gaseous GaH(OH)2, name: hydridodihydroxogallium; G0W0@ωB97X-D3(BJ)//ωB97X-D3(BJ) (remark: not checked against measurements); ionization energy of occupied level 2, counted from the highest, degenerate levels grouped: 12.0 eV; ionization energy of occupied level 3, counted from the highest, degenerate levels grouped: 12.2 eV; ionization energy of occupied level 4, counted from the highest, degenerate levels grouped: 12.4 eV; ionization energy of occupied level 5, counted from the highest, degenerate levels grouped: 14.2 eV; ionization energy of occupied level 6, counted from the highest, degenerate levels grouped: 16.4 eV; ionization energy of occupied level 7, counted from the highest, degenerate levels grouped: 17.4 eV
gaseous XeF4, name: xenon tetrafluoride; G0W0@ωB97X-D3(BJ)//ωB97X-D3(BJ) (remark: not checked against measurements); ionization energy of occupied level 2, counted from the highest, degenerate levels grouped: 13.3 eV; ionization energy of occupied level 3, counted from the highest, degenerate levels grouped: 14.9 eV; ionization energy of occupied level 4, counted from the highest, degenerate levels grouped: 15.5 eV; ionization energy of occupied level 5, counted from the highest, degenerate levels grouped: 16.0 eV; ionization energy of occupied level 6, counted from the highest, degenerate levels grouped: 16.5 eV; ionization energy of occupied level 7, counted from the highest, degenerate levels grouped: 18.3 eV
gaseous ZnCl(OiPr), name: chloro(isopropoxo)zinc; G0W0@ωB97X-D3(BJ)//ωB97X-D3(BJ) (remark: not checked against measurements); ionization energy of occupied level 2, counted from the highest, degenerate levels grouped: 10.6 eV; ionization energy of occupied level 3, counted from the highest, degenerate levels grouped: 11.8 eV; ionization energy of occupied level 4, counted from the highest, degenerate levels grouped: 13.0 eV; ionization energy of occupied level 5, counted from the highest, degenerate levels grouped: 13.0 eV; ionization energy of occupied level 6, counted from the highest, degenerate levels grouped: 13.2 eV; ionization energy of occupied level 7, counted from the highest, degenerate levels grouped: 13.8 eV
gaseous Sn(OH)(dmamp), name: (1-dimethylamino-2-methyl-2-propoxo)(hydroxo)tin; G0W0@ωB97X-D3(BJ)//ωB97X-D3(BJ) (remark: not checked against measurements); ionization energy of occupied level 2, counted from the highest, degenerate levels grouped: 9.2 eV; ionization energy of occupied level 3, counted from the highest, degenerate levels grouped: 9.8 eV; ionization energy of occupied level 4, counted from the highest, degenerate levels grouped: 10.4 eV; ionization energy of occupied level 5, counted from the highest, degenerate levels grouped: 10.8 eV; ionization energy of occupied level 6, counted from the highest, degenerate levels grouped: 11.9 eV; ionization energy of occupied level 7, counted from the highest, degenerate levels grouped: 12.1 eV
gaseous GaCl(AsH3), name: (arsine)chlorogallium; G0W0@ωB97X-D3(BJ)//ωB97X-D3(BJ) (remark: not checked against measurements); ionization energy of occupied level 2, counted from the highest, degenerate levels grouped: 10.4 eV; ionization energy of occupied level 3, counted from the highest, degenerate levels grouped: 11.0 eV; ionization energy of occupied level 4, counted from the highest, degenerate levels grouped: 11.3 eV; ionization energy of occupied level 5, counted from the highest, degenerate levels grouped: 13.4 eV; ionization energy of occupied level 6, counted from the highest, degenerate levels grouped: 13.9 eV; ionization energy of occupied level 7, counted from the highest, degenerate levels grouped: 20.9 eV
gaseous GaMe, name: methylgallium; G0W0@ωB97X-D3(BJ)//ωB97X-D3(BJ) (remark: not checked against measurements); ionization energy of occupied level 2, counted from the highest, degenerate levels grouped: 12.9 eV; ionization energy of occupied level 3, counted from the highest, degenerate levels grouped: 13.7 eV; ionization energy of occupied level 4, counted from the highest, degenerate levels grouped: 21.7 eV; ionization energy of occupied level 5, counted from the highest, degenerate levels grouped: 25.9 eV
gaseous PbMe4, name: tetramethyllead; G0W0@ωB97X-D3(BJ)//ωB97X-D3(BJ) (remark: not checked against measurements); ionization energy of occupied level 2, counted from the highest, degenerate levels grouped: 13.9 eV; ionization energy of occupied level 3, counted from the highest, degenerate levels grouped: 15.7 eV; ionization energy of occupied level 4, counted from the highest, degenerate levels grouped: 21.7 eV; ionization energy of occupied level 5, counted from the highest, degenerate levels grouped: 22.5 eV
gaseous InMeI2, name: diiodo(methyl)indium; G0W0@ωB97X-D3(BJ)//ωB97X-D3(BJ) (remark: not checked against measurements); ionization energy of occupied level 2, counted from the highest, degenerate levels grouped: 9.6 eV; ionization energy of occupied level 3, counted from the highest, degenerate levels grouped: 9.7 eV; ionization energy of occupied level 4, counted from the highest, degenerate levels grouped: 10.1 eV; ionization energy of occupied level 5, counted from the highest, degenerate levels grouped: 10.7 eV; ionization energy of occupied level 6, counted from the highest, degenerate levels grouped: 10.9 eV; ionization energy of occupied level 7, counted from the highest, degenerate levels grouped: 13.8 eV